Computed values

* CsNaS (space group P6̄m2): vdW-DF3-opt1 mean electron mass 0.29 electron masses
* Zr3TiSe8 (space group Cm): DFT-PBEsol (remark: doubtful: the gap is so narrow that the bands may be inverted) mean electron mass 0.31 electron masses
* K2Na3H5 (space group C2/m): r2SCAN+SOC mean electron mass 0.57 electron masses
* In₂GaAl₂Sb₅ (space group R3m): r2SCAN+D3(BJ)-ATM (remark: doubtful: the gap is so narrow that the bands may be inverted) mean electron mass 0.05 electron masses
* RbCdLaF6 (space group P312): r2SCAN+D3(BJ)-ATM mean electron mass 0.65 electron masses
* KTlGe2Br6 (space group R3): AM05 mean electron mass 0.58 electron masses
* AgMgAsS4 (space group I-4): DFT (r2SCAN) (remark: doubtful) mean electron mass 0.67 electron masses
* K₂HfI₆ (space group R3̄): DFT-PBEsol (remark: doubtful) mean electron mass 1.21 electron masses
* BaSr₃Bi₂O (space group Immm): DFT (LDA) mean electron mass 0.08 electron masses
* Sc3InO6 (space group R-3): AM05 mean electron mass 0.87 electron masses
* Ca₂Y₂AgAuTe₆ (space group Amm2): DFT (LDA) mean electron mass 0.49 electron masses
* NaCd₂ScSe₃S (space group Cm): DFT-PBEsol mean electron mass 0.29 electron masses